DFT results

compound & case & functional & remark & stable defect charge at E_F − E_V = 0, with E_V that of a-InGa3Zn2O8 [e] & equilibrium charge state at E_F = E_C in a-InGa3Zn2O8 [e] \\
\hline
an O vacancy with added 2 H near the interface of amorphous Al2O3 on amorphous InGa3Zn2O8 & 0.4 Å into the amorphous Al2O3 from interface 2 & TASK & one site in one model; shallow levels aren't counted; the passivant doesn't stay bonded at the defect; includes a wider rearrangement of the stack & 4 & 0.00 \\